Computed values

We ran DFT-r2SCAN on the (001) surface plane of Au-Ag compound Au<sub>2</sub>Ag<sub>3</sub> (space group C2/m, #12) (13.6 Å slab) and found that its mean nearest-neighbour (NN) spacing is 2.838 Å, its geometric slab thickness excluding atomic radii is 12.51 Å and its shortest interatomic contact is 2.784 Å. When the (010) surface of Tl2Cu2HfS4 (space group C2/m) (5.6 Å film) is calculated with DFT (LDA), the calculated smallest direct gap is 1.025 eV. When the iridium palladium silicide IrPdSi<sub>2</sub> (space group Pmc2<sub>1</sub>, #26) is calculated with DFT-HSE06 (remark: doubtful: it includes the strain energy of another functional's geometry), the heat of formation is -0.79 eV/atom. We ran PBEsol+SOC on the (0001) surface plane of Fe-Co compound Fe<sub>6</sub>Co (space group R-3m, #166) (5.7 Å slab) and found that its magnetic moment is 2.50 μB/atom. We ran SOGGA on the neutral O interstitial (O<sub>i</sub>) in magnesium hafnium tantalum nitride Mg<sub>3</sub>Hf<sub>2</sub>TaN<sub>6</sub> (space group C2/m, #12) (36 atoms per supercell, pure elements as reference) (remark: doubtful: it includes the strain energy of another functional's geometry) and found that its defect formation energy is -0.11 eV. We ran r2SCAN+D3(BJ) on the (101) surface plane of stishovite (silicon dioxide) (space group P4<sub>2</sub>/mnm, #136) (9.0 Å slab) and found that its E<sub>vac</sub> − E<sub>VBM</sub> is 7.27 eV. Experiment gives SiO2 (amorphous) an ionisation energy of 9.4 eV. When ordered PdSe<sub>1.25</sub>S<sub>0.75</sub> (space group R3, #146) is calculated with TPSS, the N(E) within ~0.4 eV of E<sub>F</sub> is 0.590 states/eV per atom. When an In atom occupying a Ga lattice site (InGa) in ordered CaGa<sub>0.5</sub>Al<sub>0.5</sub> (space group Cmcm, #63) (substituted fraction x = 1/8) is calculated with DFT-r2SCAN, the cell parameter a is 9.306 Å, the lattice parameter b is 7.691 Å, the unit cell dimension c is 5.570 Å, the average distance from the dopant site to its 2 nearest neighbors is 2.810 Å and the change in average atomic volume is 1.367 %.